Simulation summary

With PBE, we obtain for B2 HgCa a formation energy of -0.57 eV per atom. Experiment gives it a formation enthalpy of -114 kJ/mol (298 K, Knudsen effusion mass spectrometry).

Calculations on SnPtMnLi (space group F-43m, #216) with r2SCAN yield a formation energy of -0.62 eV per atom.

With r2SCAN+rVV10, we obtain for Ba2PtI2 (space group R-3m) a formation energy of -1.42 eV per atom.

Calculations on KMnF5 (space group Immm) with r2SCAN+U yield a formation energy of -2.71 eV per atom.